Calculated properties

Formula	Space group	System	Functional	Remark	Result
HZO (HfZrO$_{4}$)	Pc	Al$_{\mathrm{Hf}}$-Al$_{\mathrm{Hf}}$ pair, polar orthorhombic phase, Hf and Zr in alternate (001) planes, charge -1, spin 1/2, about C1 symmetry, nucleus: Zr with 7 O at 2.03 to 2.33 Å, 2.22 Å from the atom with the most spin	r2SCAN on HSE06 geometries	this charge is never the stable one	quadrupole coupling eQVzz/h of ⁹¹Zr -32.9 MHz; net spin on the atom (in its Voronoi cell) -0.008 electrons
monoclinic ZrO2	P21/c	Si on Zr's site next to interstitial H, charge 0, spin 1/2, about C1 symmetry, nucleus: Zr with 7 O at 2.04 to 2.27 Å, 3.37 Å from the atom with the most spin	hybrid DFT (HSE06)	this charge is never the stable one	quadrupole coupling eQVzz/h of ⁹¹Zr -15.6 MHz; field-gradient asymmetry η 0.59; net spin on the atom (in its Voronoi cell) 0.008 electrons; net s spin on the atom (in its PAW sphere) 0.002 electrons; net p spin on the atom (in its PAW sphere) 0.001 electrons; net d spin on the atom (in its PAW sphere) 0.006 electrons
zircon-type ZrSiO$_{4}$	-	F$_{\mathrm{O}}$-V$_{\mathrm{O}}$ pair, charge 0, spin 1/2, about Cs symmetry, nucleus: Zr with 6 O at 2.11 to 2.27 Å and 1 F at 2.28 Å, 3.07 Å from the atom with the most spin	hybrid DFT (HSE06)	not checked against measurements; this charge is never the stable one	quadrupole coupling eQVzz/h of ⁹¹Zr -30.7 MHz; field-gradient asymmetry η 0.58